Formula  Symmetry  System  Method  Remark  Result
product complex for the gas-phase ligand-exchange reaction TiCl4 + AlI3 → TiCl3I + AlClI2  -  spin singlet  ωB97M-V//ωB97X-D3(BJ)  not checked against measurements  enthalpy relative to the separated reactants at 298 K -48.2 kJ/mol
splitting of CH2C(CH2)N* into CH2CN* and CH2* on the NiSi2(111) surface with silicon as the outermost layer  -  -  RPBE//rev-vdW-DF2  -  activation barrier relative to the adsorbed reactant 1.90 eV
c-BN  -  substitutional silicon impurity at the boron site (Si_B), charge -1, atom: N with 3 B at 1.51 to 1.57 Å and 1 Si at 1.69 Å, 1.7 Å from the defect  r²SCAN  -  net Bader charge on N in the ground state -2.30 e; defect-induced change in the Bader charge on nitrogen -0.11 e
In-Ga-Zn oxide (amorphous, 3:1:2 metal atomic ratio)  -  Zn atom (bonded to 4 O at 1.90 to 2.06 Å), pristine, quenched model 4  r²SCAN  such values missed their lab check; a learned potential made the glass  electric quadrupole interaction constant C_Q(⁶⁷Zn) 33.8 MHz; η (EFG) 0.50
3C-SiC  F-43m  substitutional hafnium impurity at the carbon site (Hf_C), neutral charge state, relaxed off-site Hf, interstitial-vacancy-like configuration  HSE06 (partly with r²SCAN force constants) + T-matrix  not checked against measurements; from a small supercell, whose images affect the defect strongly  phonon frequency at the scattering resonance 3.2 THz
Ga vacancy with added 2 H near the interface of amorphous SiO2 on amorphous InGaZnO4 (model 2)  -  2.4 Å from interface 1 on the amorphous InGaZnO4 side  HSE06  one site in one model; includes a wider rearrangement of the stack; the defect moves or rebonds away from this site; not checked against measurements  binding energy against dissociation into 2 free H atoms (positive = bound), with charge +1 conserved 8.02 eV; energy released on binding 2 free H atoms, for EF at mid-gap of amorphous InGaZnO4 8.02 eV
cyclo[C(CHCH)CHCHCHCH]* → cyclo[C(CCH)CHCHCHCH]* + H* on Mo(110)  -  -  r²SCAN+rVV10//rev-vdW-DF2  not checked against measurements  reaction energy with each species adsorbed separately -0.46 eV
adsorbate-free amorphous Al2O3  -  reaction Al* + WF6(g) → [1 W in Al's place, with 3 F adsorbed]* + AlF3(g) at a top Al atom (originally bonded to 3 O), 1.11 nm^2 surface supercell  RPBE//r²SCAN+rVV10  not checked against measurements; one patch of a glass that a learned potential made  conversion-step reaction energy (negative = exothermic) -2.70 eV
Ag  Fm-3m  free-standing 0.87 nm diameter [100] nanowire, 14 atoms per unit cell, T = 300 K, transport along the wire axis  r²SCAN  not checked against measurements  ballistic conductance at -0.2 eV relative to the Fermi level 4.21 G₀; ballistic conductance at -0.1 eV relative to the Fermi level 5.43 G₀; ballistic conductance at +0.1 eV relative to the Fermi level 7.91 G₀; ballistic conductance at +0.2 eV relative to the Fermi level 7.73 G₀
layered hexagonal (held flat) Al0.67Sc0.33N with Y on 4.17% of the cation sites  -  stress-free, one quasi-random Al30Sc16Y2N48 cell  r²SCAN  not checked against measurements  cell length a 3.460 Å; c-axis lattice parameter 4.342 Å
interstitially incorporated Mo in amorphous HfAl2O5  -  charge +3 e, most stable site in each amorphous cell, cell-averaged  r²SCAN  a learned potential made the glass  net atomic charge of Mo from Bader analysis 1.88 e; total spin magnetic moment 3 μ_B
cleavage of the RuF2–CO bond in gas-phase RuF2(CO)  -  -  B2GP-PLYP-D3(BJ)//ωB97X-D3(BJ)  not checked against measurements  bond strength (BDE, 0 K) 1.05 eV
the reaction CH2* → CH* + H* on Al/Rh-terminated RhAl(110)  -  -  rev-vdW-DF2  -  length of the breaking C-H bond in the transition state 1.68 Å; TS imaginary mode frequency with a frozen slab (absolute value) 715 cm⁻¹; transition-state net Bader charge of the adsorbate -0.88 e; zero-point energy contribution to the forward activation barrier -0.11 eV
α-quartz SiO2  P3221  interstitial O next to interstitial O, charge -1, spin 1/2, about C1 symmetry, nucleus: Si with 5 O at 1.63 to 1.97 Å, 2.72 Å from the atom with the most spin  HSE06  -  site spin magnetisation (Voronoi-cell integration) -0.001 electrons; s contribution to the site's PAW-sphere spin magnetisation -0.001 electrons; PAW-sphere p spin population of the atom -0.001 electrons
gas-phase dissociative electron attachment e⁻ + AlMe2(hfac) → AlMe(hfac) + CH3⁻  -  hfac: hexafluoroacetylacetonato  B2GP-PLYP-D3(BJ)//ωB97X-D3(BJ)  not checked against measurements  reaction threshold energy from thermochemistry at 0 K 2.65 eV
In-Ga-Zn oxide (amorphous, 1:1:4 metal atomic ratio)  -  In atom (bonded to 6 O at 2.11 to 2.42 Å), pristine, quenched model 1  r²SCAN with semicore states  such values missed their lab check, which had only other elements; a learned potential made the glass; the sign means little, as η is near 1  ¹¹⁵In C_Q -254 MHz
a Si vacancy near the interface of SiO2 on Si0.75Ge0.25(110) strained to Si  -  4.5 Å into the Si0.75Ge0.25 from interface 2, at a site bonded to 1 Ge + 3 Si  r²SCAN  one site in one model; shallow levels aren't counted; a broken-symmetry spin state  charge state with minimum formation energy at the Si0.75Ge0.25 VBM 0.00 e; stable charge state at the CBM of Si0.75Ge0.25 -1 e
m-ZrO2  -  substitutional arsenic impurity at the zirconium site (As_Zr), charge state +1  r²SCAN  -  mean Bader charge per atom for 2 O atoms lying 1.8 Å from the defect center -1.25 e; mean Bader charge per atom for 3 O atoms lying 1.9 Å from the defect center -1.26 e; QTAIM charge of a single O atom 2.1 Å away from the defect centre -1.29 e; QTAIM charge of a single O atom 3.0 Å away from the defect centre -1.28 e; QTAIM charge of a single Zr atom 3.2 Å away from the defect centre 2.66 e; QTAIM charge of a single Zr atom 3.3 Å away from the defect centre 2.67 e
(2×1)-reconstructed Si(100) surface with each dimer capped by one NH2 and one H and all NH2 on the same side of the row  -  gain peak (mostly the bend of NH bonded to Mo and Si) in the infrared difference spectrum (after less before, reacting groups only, field normal to the surface, 20 cm-1 line width) of the step N-H* + MoO2Cl2 → N-MoO2Cl* + HCl, supercell cross-section 1.2 nm²  r²SCAN+rVV10  not checked against measurements; this method's intensities are noisy on Si and Ge, and weak ones by twofold or more; the product may have lower forms  IR intensity gain per cell, expressed as a single line of equal peak height 23 km/mol
Ge(100)-(2×1), with one H on each dimer atom  -  butanethiol adsorbed, 1.28 nm² cell  HSE06-D3(BJ)//r²SCAN+rVV10  not checked against measurements  molecular ΔE_ads (negative for binding) -0.52 eV
the aqueous cleavage of the Si-O bond of Si(OH)2F-OSiH3 (a cluster model of SiO2) by OH⁻  -  3 further explicit waters, etchant at 1 mol/L, associative path  ωB97M-V/C-PCM//B3LYP-D4  this method missed its lab check; the change with temperature is unreliable  log10 k (Eyring, per bond, k in s⁻¹, 80 °C, 1 M etchant) 5.8
unsupported (100) nanosheet of 12 cation layers taken from cubic rock-salt AlN (Fm-3m)  -  clean surface  one-shot HSE06 on r²SCAN+rVV10 orbitals and geometries  not checked against measurements  surface energy σ (mean of both faces) 1.49 J m-2; E − E_bulk(wurtzite, P63mc) 439.9 meV per cation; energy of the crystal that it was cut from relative to the bulk wurtzite (P63mc) phase 314.4 meV per cation
(O2)_i in a-InGaO (In:Ga = 1:5)  -  charge -1, as a superoxide ion, with O bonded to In at 2.33 Å, and O bonded to Ga at 2.03 Å, Ga at 2.06 Å  r²SCAN  a learned potential made the glass  length of the O-O bond 1.305 Å; highest defect-mode frequency in the harmonic, fixed-host approximation 1245 cm⁻¹; ⟨q_Bader⟩ of those O atoms -0.39 e
(0001) face of wurtzite-structure ZnO after hydroxylation, carrying 5.6 OH bridges per nm²  -  F atom (in F5W; bonded to W, and to Zn of the surface) of the adsorbed product of the step O-H* + WF6 → O-WF5* + HF, surface coverage 0.92 nm⁻²  r²SCAN on r²SCAN+rVV10 geometries  the slab has an unscreened polarization field; the product may have lower forms  net Bader charge of the fluorine atom in the ground state -0.73 e; final-state partial charge on F from Bader analysis, including the charge of the core hole -0.03 e; Bader electrons gained by the adsorbate upon core-hole creation (overestimates the charge transfer) 0.20
the reaction Rh(CH2CHCH2)3* → Rh(CH2CHCH2)2(CH2CHCH)* + H* on Rh(111) precovered with 5.1 H per nm²  -  1.57 nm² cell  harmonic transition-state theory on r²SCAN+rVV10//rev-vdW-DF2  the same calculation in rev-vdW-DF2 missed its lab check on clean surfaces' barriers; the slab's lower magnetic state isn't used; may be too fast, as any rise to the separated fragments isn't counted  log10(k1/s⁻¹), forward step, T = 200 °C 9.0; log10(k1/s⁻¹), forward step, T = 300 °C 9.6; log10(k1/s⁻¹), forward step, T = 400 °C 10.1
ScOsGe  P-62m  r2SCAN structure  HSE06 + Boltzmann transport with a constant mean free path  the same calculation in r2SCAN missed its lab check; may not be converged; so anisotropic that a polycrystal's value can lie far from the mean; numerically unsure, as it hardly conducts in one direction  apparent charge-carrier density from the modulus of the mean Hall constant at 295 K 0.284 ×10²² cm⁻³
the gas-phase reaction MoOF4 + Si(OH)(OSiH3)3 → MoO(OSi(OSiH3)3)F3 + HF  -  second reactant: a molecular model of a lone silanol; surface modeled: silica  ωB97X-D3(BJ)  -  activation entropy ΔS‡ at 298 K and 1 bar for the singlet pathway from isolated reactants -204.7 J/(mol K); ΔZPE‡ (singlet, relative to separated reactants) -3.3 kJ/mol
single Zr atom on freestanding pristine monolayer 1T-ZrS2  -  at its adsorption site  r²SCAN+rVV10  -  net atomic charge of Zr from Bader analysis 1.56 e; atomic moment of zirconium by Hirshfeld analysis 0.72 μ_B; total spin magnetic moment 2 μ_B; shortest zirconium–sulfur distance 2.41 Å; shortest Zr-Zr distance 3.20 Å
wurtzite-structure Ga0.75Sc0.25N with 8.33% of its cation sites occupied by B  -  cell and ions relaxed to zero stress, single Ga32Sc12B4N48 SQS cell  r²SCAN  not checked against measurements  ε⊥(0) relative to c at fixed strain 11.12; static k value along c at fixed strain 12.76
TiO2:Al (rutile, 2 Al_Ti + 1 V_O in 8 f.u.)  -  lowest arrangement found, (110) film strained 50% of the way to the lattice of SnO2, space group P1, the ideal rutile cell's axes a ≤ b  r²SCAN+rVV10  not checked against measurements  a-axis length 4.533 Å; unit-cell dimension b 4.541 Å; c-axis lattice constant 3.078 Å; volume per formula unit 31.67 Å^3; max. cell-angle deviation from 90° 0.9 °
Co substituting for Si at the coincidence interface of B20 CoSi(001) with Ta-terminated WC-type TaN(0001)  -  substituting on the most compressed Si site, one antisite atom per 1.54 nm², matched at 8:21 surface cells, rotated by 0°, TaN strained by -0.5% and -1.5%  r²SCAN  not checked against measurements; an idealized interface, with no sites tried inside the TaN; the host has moments that may be an artifact; the interface was relaxed in a higher electronic state  bulk-to-segregation-site energy difference for the solute, substitutional in bulk CoSi as reference (negative = exothermic segregation) -0.08 eV
amorphous ternary oxide containing indium and zinc in a mole ratio of 1 to 1  -  Zn atom (bonded to 4 O; 3.55 Å from the defect) at an O vacancy (charge 0; the missing O was bonded to 1 In and 3 Zn; nearest metals In at 1.5 Å, Zn at 1.7 Å, Zn at 2.4 Å, Zn at 2.4 Å and In at 3.4 Å)  LAK on r²SCAN geometries  such values missed their lab check; a learned potential made the glass  electric quadrupole interaction constant C_Q(⁶⁷Zn) 20.9 MHz